DFT results

- Ti(CH₃)I₃···In(CH₃)₂I product complex formed by gas-phase ligand exchange between TiI₄ and In(CH₃)₃, singlet: ωB97X-D3(BJ) In-I distance (bond that the reaction forms) 2.81 Å, In-I Mayer bond order (bond that the reaction forms) 0.54
- the gas-phase ligand exchange InCl3 + SiH2I2 → InCl2I + SiH2ClI: ωB97X-D3(BJ) In-I distance (new bond in the first product) 2.58 Å, In-I Mayer bond order (new bond in the first product) 1.14, Hirshfeld charge on the In in the first product 0.58 e, Si-Cl distance (new bond in the second product) 2.04 Å, Si-Cl Mayer bond order (new bond in the second product) 1.18, Hirshfeld charge on the Si in the second product 0.30 e